Q: What does DFT (r2SCAN) give for a (001) slab of tetragonal intermetallic Zr2RuPd2Pb2 in I4/mmm?
A: The work function is 4.27 eV.